DFT-HSE06 predicts that an Au substitutional on In (AuIn) in InP (in its lowest form at each charge) (remark: the spin is unsure) has a hydrostatic strain-induced shift in formation energy for charge state q = 0 at ΔV/V = -1.5% of -52 meV, a hydrostatic strain-induced shift in formation energy for charge state q = 0 at ΔV/V = +1.5% of 49 meV, a formation energy relative to the unstrained crystal at -2% biaxial strain in the (001) plane, most stable orientation, defect charge 0 of -197 meV, a formation energy relative to the unstrained crystal at +2% biaxial strain in the (001) plane, most stable orientation, defect charge 0 of -14 meV, an E_form(ε = -1%) − E_form(ε = 0), uniaxial σ ∥ [110], q = 0, lowest-energy orientation of -32 meV and an E_form(ε = +1%) − E_form(ε = 0), uniaxial σ ∥ [110], q = 0, lowest-energy orientation of -34 meV.

DFT-HSE06 predicts that the As–N complex (AsSi–NC) in 4H-SiC (in its lowest form at each charge) (remark: not checked against measurements) has a hydrostatic strain-induced shift in formation energy for charge state q = 0 at ΔV/V = -1.5% of 114 meV, a hydrostatic strain-induced shift in formation energy for charge state q = 0 at ΔV/V = +1.5% of -113 meV, a formation energy at -2% (001) biaxial strain relative to the unstrained crystal, q = 0 of 346 meV, a formation energy at +2% (001) biaxial strain relative to the unstrained crystal, q = 0 of -418 meV, an E_form(ε = -1%) − E_form(ε = 0), uniaxial σ ∥ [100], q = 0, lowest-energy orientation of -28 meV and an E_form(ε = +1%) − E_form(ε = 0), uniaxial σ ∥ [100], q = 0, lowest-energy orientation of -140 meV.

DFT-HSE06 gives the Y–Cu complex (Y_Hf–Cu_i) in monoclinic HfO2 (in its lowest form at each charge) (remark: the supercell may bias an open shell's anisotropy; not checked against measurements) a change in charged-state formation energy at EF = VBM, q = +1, hydrostatic ΔV/V = -1.5% of 249 meV, a change in charged-state formation energy at EF = VBM, q = +1, hydrostatic ΔV/V = +1.5% of -259 meV, a change in defect formation energy at -2% biaxial strain in the (001) plane for charge state +1, with the Fermi level at the VBM of 495 meV, a change in defect formation energy at +2% biaxial strain in the (001) plane for charge state +1, with the Fermi level at the VBM of -489 meV, a ΔE^f (q = +1, EF = Ev, σ ∥ [100], ε = -1%) of 106 meV and a ΔE^f (q = +1, EF = Ev, σ ∥ [100], ε = +1%) of -112 meV.

DFT-HSE06 predicts that an Os substitutional on Al (OsAl) in alpha-Al2O3 in R-3c (in its lowest form at each charge) (remark: not checked against measurements) has a change in charged-state formation energy at EF = VBM, q = -1, hydrostatic ΔV/V = -1.5% of 218 meV, a change in charged-state formation energy at EF = VBM, q = -1, hydrostatic ΔV/V = +1.5% of -210 meV, a change in defect formation energy at -2% biaxial strain in the (001) plane for charge state -1, with the Fermi level at the VBM of 342 meV, a change in defect formation energy at +2% biaxial strain in the (001) plane for charge state -1, with the Fermi level at the VBM of -634 meV, a strain-induced shift in formation energy for the lowest-energy defect orientation, uniaxial stress along [100], -1% strain, q = -1, EF = E_VBM of 63 meV and a strain-induced shift in formation energy for the lowest-energy defect orientation, uniaxial stress along [100], +1% strain, q = -1, EF = E_VBM of -110 meV.

DFT-HSE06 gives the Zr–vacancy complex (ZrLa–VLa) in hexagonal La2O3 (in its lowest form at each charge) (remark: the supercell may bias an open shell's anisotropy; not checked against measurements) a change in charged-state formation energy at EF = VBM, q = -3, hydrostatic ΔV/V = -1.5% of 45 meV, a change in charged-state formation energy at EF = VBM, q = -3, hydrostatic ΔV/V = +1.5% of -86 meV, a change in defect formation energy at -2% biaxial strain in the (001) plane for charge state -3, with the Fermi level at the VBM of 17 meV, a change in defect formation energy at +2% biaxial strain in the (001) plane for charge state -3, with the Fermi level at the VBM of -568 meV, a strain-induced shift in formation energy for the lowest-energy defect orientation, uniaxial stress along [100], -1% strain, q = -3, EF = E_VBM of -103 meV and a strain-induced shift in formation energy for the lowest-energy defect orientation, uniaxial stress along [100], +1% strain, q = -3, EF = E_VBM of -98 meV.

DFT-HSE06 gives Nb on Zr's site next to Y on Zr's site in monoclinic ZrO2 in P21/c (in its lowest form at each charge) (remark: the supercell may bias an open shell's anisotropy; not checked against measurements) a change in charged-state formation energy at EF = VBM, q = +1, hydrostatic ΔV/V = -1.5% of 39 meV, a change in charged-state formation energy at EF = VBM, q = +1, hydrostatic ΔV/V = +1.5% of -69 meV, a change in defect formation energy at -2% biaxial strain in the (001) plane for charge state +1, with the Fermi level at the VBM of 4 meV, a change in defect formation energy at +2% biaxial strain in the (001) plane for charge state +1, with the Fermi level at the VBM of -98 meV, a ΔE^f (q = +1, EF = Ev, σ ∥ [100], ε = -1%) of 1 meV and a ΔE^f (q = +1, EF = Ev, σ ∥ [100], ε = +1%) of -11 meV.

DFT-HSE06 gives Bi on Si's site in Si2N2O in Cmc21 (in its lowest form at each charge) (remark: the supercell may bias an open shell's anisotropy; not checked against measurements) a hydrostatic strain-induced shift in formation energy for charge state q = 0 at ΔV/V = -1.5% of 175 meV, a hydrostatic strain-induced shift in formation energy for charge state q = 0 at ΔV/V = +1.5% of -194 meV, a formation energy at -2% (001) biaxial strain relative to the unstrained crystal, q = 0 of 402 meV, a formation energy at +2% (001) biaxial strain relative to the unstrained crystal, q = 0 of -554 meV, a change in defect formation energy at -1% strain under uniaxial stress along [100], charge state 0 of 135 meV and a change in defect formation energy at +1% strain under uniaxial stress along [100], charge state 0 of -147 meV.